DFT results

crystal & case & theory & remark & result \\
\hline
gallium vacancy in the vicinity of the interface between a pseudomorphic Al$_{0.5}$Ga$_{0.5}$N layer and GaN(0001) & 6.2 Å into the GaN from interface 1, the Ga face, (0001), of GaN against Al0.5Ga0.5N, at a site bonded to 4 N & TASK & one site in one model; the defect moves or rebonds away from this site; the same calculation in HSE06 missed its lab check & effective Hubbard correlation energy U of the defect at charge +3 0.84 eV \\
C at the Si site near the interface of nitrided SiO$_2$ over 4H-SiC(11$\bar{2}$0) & 0.9 Å into the 4H-SiC from interface 1, at a site bonded to 1 C + 2 N + 1 O & HISS & one site in one model; the same calculation in HSE06 missed its lab check & effective Hubbard correlation energy U of the defect at charge +1 0.79 eV; effective Hubbard correlation energy U of the defect at charge 0 3.33 eV; effective Hubbard correlation energy U of the defect at charge -1 0.85 eV \\
Si on Hf's site near the interface of monoclinic HfO2(001) on amorphous SiO2 & 0.4 Å into the monoclinic HfO2 from interface 2, at a site bonded to 7 O & TASK & one site in one model; includes a wider rearrangement of the stack; the same calculation in HSE06 missed its lab check & effective Hubbard correlation energy U of the defect at charge 0 5.27 eV \\
hydrogen interstitial (H_i) in the vicinity of the monolayer MoS$_2$/a-SiO$_2$ interface & 0.4 Å into the monolayer MoS2 from interface 2, bonded to 1 O at charge +1, bonded to 1 S at charge -1 & HISS & one site in one model; not converged with the cell's size; its depth differs with its charge; the same calculation in HSE06 missed its lab check & effective Hubbard correlation energy U of the defect at charge 0 0.33 eV \\
Ga_As point defect near the interface of a coherent In$_{0.5}$Ga$_{0.5}$As epilayer on InP(001) & 3.8 Å into the In0.5Ga0.5As from interface 1, at a site bonded to 2 Ga + 2 In & HSE06 & one site in one model; this method missed its lab check & effective Hubbard correlation energy U of the defect at charge +1 0.23 eV; effective Hubbard correlation energy U of the defect at charge 0 0.48 eV; effective Hubbard correlation energy U of the defect at charge -1 0.31 eV \\
N dangling bond (backed by two Si) near the interface of Si3N4 on GaN(1-100) & 3.4 Å into the amorphous Si3N4 from interface 2 & HISS & one site in one model; the same calculation in HSE06 missed its lab check & effective Hubbard correlation energy U of the defect at charge 0 0.34 eV \\
interstitial H near the interfaces of Hf$_{0.5}$Zr$_{0.5}$O$_2$ over SiO$_2$ on Si(001) & 2.3 Å into the amorphous Hf0.5Zr0.5O2 from interface 2, the first interface of SiO2 with Hf0.5Zr0.5O2, bonded to 1 O at charge +1, bonded to 2 Hf at charge -1 & TASK & one site in one model; includes a wider rearrangement of the stack; the H stays a proton, with its electrons on the stack's own atoms; not converged with the cell's size; the same calculation in HSE06 missed its lab check & effective Hubbard correlation energy U of the defect at charge 0 -1.71 eV \\
extra oxygen atom in an interstitial position near the Al$_2$O$_3$/SiC(0001) boundary (4H polytype) & 5.0 Å into the 4H-SiC from interface 2, the C face, (000-1), of 4H-SiC against Al2O3, bonded to 1 C + 2 Si at charge +2, bonded to 3 Si at charge -2 & HISS & one site in one model; the same calculation in HSE06 missed its lab check & effective Hubbard correlation energy U of the defect at charge +1 0.66 eV \\